DFT results

r2SCAN meta-GGA predicts that Hf-doped Σ5 (001) twist grain boundary in fcc Cu (Γ = 1/0.64 atoms/nm²) (remark: this method missed its lab check; may depend strongly on the coverage) has an E$_{seg}$ at the most favorable segregation site, relative to a substitutional site in bulk Cu (negative if bound) of -0.75 eV.